Simulation summary

Q: What does optB88-vdW//rev-vdW-DF2 give for P(CH3)3 adsorbed on Cu(111) (remark: the same calculation in rev-vdW-DF2 missed its lab check)?
A: The adsorption energy (negative values indicate binding) is -1.51 eV and the formation energy relative to CH$_{4}$(g), PH$_{3}$(g) and H$_{2}$(g) is -0.17 eV.

Q: What does optB88-vdW//rev-vdW-DF2 give for SiCl$_{2}$ adsorbed on the Si/Ti termination of Ti$_{5}$Si$_{3}$(0001) (remark: the same calculation in rev-vdW-DF2 missed its lab check; the program warned about an electronic state; some starts fell apart, so it may be short-lived)?
A: The adsorption energy (negative values indicate binding) is -3.53 eV and the formation energy relative to HCl(g), SiH$_{4}$(g) and H$_{2}$(g) is -3.78 eV.

Q: What does rev-vdW-DF2 give for adsorbed HCl on Rh(111) (remark: this method missed its lab check)?
A: The adsorption energy (negative values indicate binding) is -0.33 eV.

Task: estimate the RPBE//rev-vdW-DF2 result for H$_{2}$ adsorbed on the Ni/Si termination of NiSi(111) (remark: the same calculation in rev-vdW-DF2 missed its lab check).
Answer: adsorption energy (negative values indicate binding) 0.02 eV

Q: What does rev-vdW-DF2//r²SCAN+rVV10 give for OH adsorbed on amorphous Si3N4 with 4.3 NH2 and 4.3 NH per nm² (coverage 0.86 per nm², intact) (remark: not checked against measurements; one small patch, and a learned potential made the glass; the surface is metastable, as it has a lower form; a bond of the surface opens)?
A: The E$_{ads}$ (negative for stable adsorption) is -2.96 eV.

Task: estimate the rev-vdW-DF2 result for CH$_{3}$CCH adsorbed on the Si-terminated (112) surface of tetragonal MoSi$_{2}$ (remark: this method missed its lab check).
Answer: adsorption energy (negative values indicate binding) -2.16 eV and formation energy relative to CH$_{4}$(g) and H$_{2}$(g) 2.67 eV

Q: What does rev-vdW-DF2//r²SCAN+rVV10 give for N$_{2}$ precursor or reactant on a fluorinated α-Al$_{2}$O$_{3}$(0001) surface with 15.3 bridging fluorine atoms per nm² (adsorbed without dissociation, 0.73/nm²) (remark: not checked against measurements)?
A: The E$_{ads}$ (negative for stable adsorption) is -0.09 eV.

Task: estimate the r²SCAN+rVV10//rev-vdW-DF2 result for CH2CCHCCH adsorbed on Mo(111) (remark: the same calculation in rev-vdW-DF2 missed its lab check).
Answer: adsorption energy (negative values indicate binding) -5.79 eV and formation energy relative to CH$_{4}$(g) and H$_{2}$(g) 4.54 eV

Task: estimate the RPA@PBEsol//r²SCAN+rVV10 result for SiH$_{2}$Cl$_{2}$/Si(100)-(2×1)-Cl (one Cl bonded to each dimer atom) (adsorbed without dissociation, 0.85/nm²) (remark: not checked against measurements).
Answer: E$_{ads}$ (negative for stable adsorption) -0.19 eV

Task: estimate the r²SCAN+rVV10 result for aniline adsorbed on bare Co(0001) (coverage 1.19 per nm², intact) (remark: this method missed its lab check).
Answer: E$_{ads}$ (negative for stable adsorption) -2.08 eV

Q: What does r²SCAN+rVV10 give for HfF$_{4}$ on TiN(111) with the next N layer replaced by a full layer of O (adsorbed without dissociation, 1.08/nm²) (remark: not checked against measurements; partly dissociated, with a bond stretched by over 18%; an idealized termination; at best metastable, as a reacted form is lower in r2SCAN+rVV10; a bond of the surface opens)?
A: The E$_{ads}$ (negative for stable adsorption) is -1.10 eV.

Task: estimate the r²SCAN+rVV10 result for XeF$_{2}$ on bare tetragonal rutile SnO$_{2}$(110) (adsorbed without dissociation, 0.78/nm²) (remark: not checked against measurements; depends on the slab's thickness; at best metastable, as a reacted form is lower in r2SCAN+rVV10).
Answer: E$_{ads}$ (negative for stable adsorption) -1.27 eV

Task: estimate the ωB97M-V//r²SCAN+rVV10 result for ZnEt2 adsorbed on a free monolayer of MoS2, with one top S in 16 missing (adsorbed without dissociation, 0.72/nm²) (remark: not checked against measurements).
Answer: E$_{ads}$ (negative for stable adsorption) -0.68 eV

Q: What does rev-vdW-DF2//r²SCAN+rVV10 give for SiMe3(NHSiMe3) adsorbed on AlN(0001), with NH2 on three in four of the top Al atoms and NH3 on the rest (coverage 1.00 per nm², intact) (remark: not checked against measurements; the slab has an unscreened polarization field)?
A: The E$_{ads}$ (negative for stable adsorption) is -0.54 eV.

Task: estimate the rev-vdW-DF2 result for AlH2(acac) adsorbed on Al-terminated θ-CuAl2(001) (acac: acetylacetonate) (remark: this method missed its lab check; the surface itself rearranges).
Answer: adsorption energy (negative values indicate binding) -2.23 eV and E$_{f}$ (vs. Al(s), CH$_{4}$(g), H$_{2}$O(g), H$_{2}$(g)) 2.00 eV

Task: estimate the RPBE//rev-vdW-DF2 result for HF* on the Mo/N-terminated β-Mo$_{2}$N(001) surface (remark: the same calculation in rev-vdW-DF2 missed its lab check).
Answer: adsorption energy (negative values indicate binding) -0.15 eV

Q: What does r²SCAN+rVV10//rev-vdW-DF2 give for Si(CH3)3(OC(CH3)(CHC(CH3)(O))) adsorbed on Ir(111) (remark: the same calculation in rev-vdW-DF2 missed its lab check)?
A: The adsorption energy (negative values indicate binding) is -2.77 eV and the formation energy referenced to gas-phase CH$_{4}$, H$_{2}$O, SiH$_{4}$ and H$_{2}$ is 3.67 eV.

Q: What does optB88-vdW//rev-vdW-DF2 give for SiBr3CH3 adsorbed on Si-terminated C49-TiSi2(021) (axes a < c < b) (remark: the same calculation in rev-vdW-DF2 missed its lab check)?
A: The adsorption energy (negative values indicate binding) is -0.57 eV and the formation energy referenced to gas-phase CH$_{4}$, SiH$_{4}$, HBr and H$_{2}$ is -2.89 eV.

Q: What does ωB97M-V//r²SCAN+rVV10 give for AlMe3 on the 2×1-reconstructed Ge(100) surface, H-terminated with one H on each dimer atom (adsorbed without dissociation, 0.78/nm²) (remark: not checked against measurements; counts from the monomer, though the vapour can be largely dimers)?
A: The E$_{ads}$ (negative for stable adsorption) is -0.62 eV.

Task: estimate the HSE06-D3//r²SCAN+rVV10 result for ZnMe2 adsorbed on α-quartz SiO2(0001) with 9.7 geminal silanols per nm² (adsorbed without dissociation, 0.70/nm²) (remark: the same calculation in r2SCAN+rVV10 missed its lab check).
Answer: E$_{ads}$ (negative for stable adsorption) -0.40 eV

Q: What does RPBE//rev-vdW-DF2 give for Al(N(CH3)2)3 adsorbed on Al/Sc-terminated Al3Sc(111) (remark: the same calculation in rev-vdW-DF2 missed its lab check)?
A: The adsorption energy (negative values indicate binding) is -0.32 eV and the E$_{f}$ (vs. Al(s), CH$_{4}$(g), NH$_{3}$(g), H$_{2}$(g)) is 6.14 eV.

Task: estimate the vdW-DF2 result for PH$_{3}$ on W(110) precovered with 0.5 ML O in threefold hollow sites, (2×1) cell (adsorbed without dissociation, 0.88/nm²) (remark: not checked against measurements; at best metastable, as a reacted form is lower in r2SCAN+rVV10).
Answer: E$_{ads}$ (negative for stable adsorption) -0.70 eV

Q: What does HSE06-D3//r²SCAN+rVV10 give for Ga(NMe2)3 adsorbed on bare amorphous InGaZnO4 (adsorbed without dissociation, 0.86/nm²) (remark: not checked against measurements; the gap nearly closes, so it's sensitive to the cell and method; one small patch, and a learned potential made the glass; counts from the monomer, though the vapour can be largely dimers; a bond of the surface opens)?
A: The E$_{ads}$ (negative for stable adsorption) is -4.15 eV.

Q: What does r²SCAN+rVV10//rev-vdW-DF2 give for Al(C2H5)3 adsorbed on Al-terminated RuAl(100) precovered with 15.8 O per nm² (1.07 nm² cell) (remark: the same calculation in rev-vdW-DF2 missed its lab check on clean surfaces; the surface itself rearranges; an adsorbed state may be short-lived; it may split as it lands; may include a further rebuilding of the surface)?
A: The adsorption energy (negative values indicate binding) is -2.29 eV and the change in E$_{ads}$ with respect to the pristine surface (positive = less strongly bound) is -0.40 eV.